First-principles data

| Formula | Theory | Lattice constant a [Å] | lab value |
|---|---|---|---|
| rocksalt CaSe | BEEF-vdW | 6.002 | a = 5.91 Å (host lattice for dilute Eu2+ doping) |